DFT results

r2SCAN+SOC predicts that Ir2Sn3(110) (space group C2/c, no. 15) (10.3 Å thick) has a density of states within about 0.2 eV of the Fermi level of 0.446 states/eV per atom.